Calculated properties

Formula & System & Method & Remark & Result \\
\hline
bare Cu(111) & reacted InCl3 (split into ClIn (on Cu) and 2 × Cl (on Cu)), coverage 1.14 per nm² & r²SCAN on r²SCAN+rVV10 geometries & other products may be lower & work function with the adsorbate 5.50 eV \\
gas-phase reaction Rh(EtCp)(CO)2 → Rh(CO)2 + EtCp & - & PBE0-D3(BJ) & not checked against measurements & bond dissociation enthalpy at 298 K 357.5 kJ/mol; reaction entropy at 298 K and 1 bar 207 J/(mol K) \\